{"formula": "LiNbO3", "sg": "C2/m", "measured": "LiNbO3 (R3c): formation enthalpy -1338 kJ/mol", "xc": "revPBE", "heat of formation [eV/atom]": -2.48}
{"formula": "CuInW2O8", "sg": "C2/c", "xc": "DFT-PBE", "remark": "doubtful: it includes the strain energy of another functional's geometry", "heat of formation [eV/atom]": -1.78}
{"formula": "ordered W0.5Mo0.5S2", "sg": "Pmma, No. 51", "case": "two-dimensional (2D) nanosheet, 1 layer", "xc": "rev-vdW-DF2", "heat of formation [eV/atom]": -0.99}
{"formula": "potassium barium antimonide (K5Ba2Sb3)", "sg": "I4/mmm, No. 139", "xc": "DFT (LDA)", "heat of formation [eV/atom]": -0.69}
{"formula": "HfZrSnGeO8", "sg": "Pmmm", "xc": "DFT-r2SCAN", "remark": "doubtful: it includes the strain energy of another functional's geometry", "heat of formation [eV/atom]": -2.79}
{"formula": "ordered WSe0.5Te1.5", "sg": "Pm, No. 6", "xc": "PBE+D3(BJ)", "heat of formation [eV/atom]": -0.17}
{"formula": "BPS2O2", "sg": "C2, No. 5", "xc": "DFT (LDA)", "heat of formation [eV/atom]": -1.36}
{"formula": "ordered Sn0.5Ge0.5Te0.5Se1.5", "case": "two-dimensional (2D) nanosheet", "xc": "MACE-MPA-0 (machine-learned potential)", "heat of formation [eV/atom]": -0.18}
{"formula": "Ta5NbN3", "sg": "Cm", "xc": "DFT-PBEsol", "heat of formation [eV/atom]": -1.07}
{"formula": "Mo4S3Te4Se", "sg": "Pm", "xc": "rev-vdW-DF2", "heat of formation [eV/atom]": -0.57}
{"formula": "ordered Sb2Se1.25S0.25Te1.5", "sg": "P1, No. 1", "xc": "PET-OMAD-S+D3(BJ) (machine-learned potential)", "heat of formation [eV/atom]": -0.17}
{"formula": "Ti2CN", "sg": "Pmmn, No. 59", "xc": "PET-OMat-S (machine-learned potential)", "heat of formation [eV/atom]": -1.37}
{"formula": "ordered In0.625Al0.375Te", "sg": "C2, No. 5", "xc": "DFT-PBEsol", "heat of formation [eV/atom]": -0.25}
{"formula": "Pd2AsPBr2", "sg": "P2_1, No. 4", "xc": "DFT-PBE", "heat of formation [eV/atom]": -0.19}
{"formula": "Ta2VMoO6", "sg": "R3", "xc": "DFT-PBEsol", "heat of formation [eV/atom]": -2.19}
{"formula": "gallium niobium oxide (GaNbO4)", "sg": "I-4m2, No. 119", "xc": "DFT-r2SCAN", "heat of formation [eV/atom]": -2.49}
{"formula": "wurtzite AlN", "sg": "P6_3mc, No. 186", "measured": "formation enthalpy -318 kJ/mol (hexagonal, 298.15 K)", "xc": "DFT-r2SCAN", "remark": "doubtful: it includes the strain energy of another functional's geometry", "heat of formation [eV/atom]": -1.61}
{"formula": "GeBi2Se2Te2", "sg": "R3m, No. 160", "xc": "r²SCAN+rVV10", "remark": "doubtful: it includes the strain energy of another functional's geometry", "heat of formation [eV/atom]": -0.28}
{"formula": "MnP-type NiSi", "sg": "Pnma", "measured": "formation enthalpy -20.5 kcal/mol, or -0.444 eV/atom (298 K)", "xc": "DFT-PBEsol", "remark": "doubtful: it includes the strain energy of another functional's geometry", "heat of formation [eV/atom]": -0.56}
{"formula": "W2MoS4Se2", "sg": "Cm", "xc": "PBE+D3(BJ)", "heat of formation [eV/atom]": -0.86}
{"formula": "tantalum rhenium sulfide (TaReS4)", "sg": "Pm, No. 6", "case": "two-dimensional (2D) nanosheet, 1 layer", "xc": "PBE+D3(BJ)", "heat of formation [eV/atom]": -0.93}
{"formula": "vanadium molybdenum hydride (VMoH)", "sg": "Cm, No. 8", "xc": "SevenNet-0 (machine-learned potential)", "heat of formation [eV/atom]": -0.13}
{"formula": "Zr2CN", "sg": "P4/nmm, No. 129", "xc": "DFT-PBEsol", "heat of formation [eV/atom]": -1.49}
{"formula": "Al3In3As5P", "sg": "Cm, No. 8", "xc": "DFT-PBEsol", "heat of formation [eV/atom]": -0.31}